{"compound": "VS₂", "space_group": "Pa3̄", "system": "tetrahedral magnetic structure", "method": "HSE06", "theoretical energy gap [eV]": 1.94}
{"compound": "CuInSi₂O₆", "space_group": "R3", "system": "biaxially strained by +1% in the (0001) plane", "method": "GW (G0W0 from r2SCAN)", "theoretical energy gap [eV]": 2.07}